bixbyite La2O3, Au_i, optimal growth conditions for doping, Au at 0 eV on a chemical-potential scale where the pure element is 0 / r²SCAN with HSE06 band edges (remark: a lower state may be missing; not checked against measurements) / defect formation energy at the valence band maximum (q = +3) -1.86 eV / defect formation energy at the valence band maximum (q = +2) -0.41 eV / defect formation energy at the valence band maximum (q = +1) 0.44 eV / defect formation energy at the valence band maximum (q = 0) 3.97 eV / formation energy for E_F in the middle of the band gap 2.90 eV
amorphous In-Ga oxide (In:Ga = 3:1), O atom (of a hydroxyl; neighbours In at 2.29 Å (which has 6 O), In at 2.40 Å (6 O), In at 2.44 Å (6 O); H at 0.981 Å; 0.98 Å from the defect) at interstitial H (charge +1; as a hydroxyl; nearest metals In at 2.5 Å, In at 2.7 Å, In at 2.9 Å, In at 3.2 Å and In at 3.3 Å) / r²SCAN ΔSCF (remark: a learned potential made the glass; without the cell's charged background, about 0.2 eV higher per unit of positive charge) / O 1s core-level shift (CLS) from the mean O binding energy in the pristine film 1.35 eV
the aqueous cleavage of the Si-Si bond of SiH2-Si on an edge of a ten-atom cage cut from silicon and capped with H, as on a (100) face (a cluster model of silicon) by water (helped by H3PO4), 3 further explicit waters, etchant at 1 mol/L, direct path with no adduct / LC-ωPBE-D3(BJ)/SMD//B3LYP-D4 (remark: this method missed its lab check; the change with temperature is unreliable) / decadic logarithm of the Eyring–Polanyi rate per bond in s⁻¹ at 80 °C with etchant at 1 mol dm⁻³ -9.5 / decadic logarithm of the Eyring–Polanyi rate per bond in s⁻¹ at 160 °C with etchant at 1 mol dm⁻³ -7.4
Mg at the (11-23)[1-100] symmetric tilt grain boundary in hcp Ru, substituting for Ru 0.6 Å from the boundary plane, one solute atom per 0.83 nm² / r²SCAN (remark: this method missed its lab check) / impurity segregation energy with respect to the substitutional position in bulk Ru (negative = attractive) -0.92 eV
baddeleyite (ZrO2), nearest-neighbor N_O–La_Zr pair, charge +1, spin 1/2, on the O site with 3 Zr at a mean 2.09 Å, about C1 symmetry, nucleus: Zr with 6 O at 2.06 to 2.29 Å and 1 N at 2.31 Å, 2.31 Å from the atom with the most spin / HSE06 (remark: the isotropic part lacks core polarization) / axial hyperfine parameter b of ⁹¹Zr (defined by A∥ = a + 2b) 0.66 MHz
Ti(CH3)Cl3* + SiCl3* → Ti(CH3)Cl2* + SiCl4* on Si/Ti-terminated C54-phase TiSi2(131), indexed in the a < b < c setting / r²SCAN+rVV10//rev-vdW-DF2 (remark: this method puts whole depositions too far uphill) / reaction energy E_rxn, non-interacting separate adsorbates 1.41 eV
monoclinic HfO2 [P21/c], Mg on Hf's site next to N on O's site, charge 0, spin 1/2, on the O site with 3 Hf at a mean 2.08 Å, about C1 symmetry, nucleus: O with 3 Hf at 2.03 to 2.12 Å, 2.63 Å from the atom with the most spin / r²SCAN on HSE06 geometries (remark: in a test radical the isotropic part was over 25% off the all-electron value) / isotropic hyperfine parameter a for ¹⁷O -16.5 MHz / ¹⁷O anisotropic HFCC A_aniso (A∥ = A_iso + 2A_aniso) -7.14 MHz
orthorhombic perovskite PbZrO3 [Pbam, #55], Cr_Zr / HSE06 (remark: a charge may not be stable; this method missed its lab check on levels) / zero-phonon line (ZPL) for electron capture at q = 0 3.08 eV / relaxation energy E_rel (electron capture, initial charge 0) 1.47 eV / average phonon energy for electron capture in charge state 0 72 meV / classical ΔE_b for nonradiative electron capture at charge 0 0.44 eV / emission peak energy for radiative electron capture in charge state 0 1.60 eV / emission linewidth at 300 K for electron capture by the 0 charge state 0.81 eV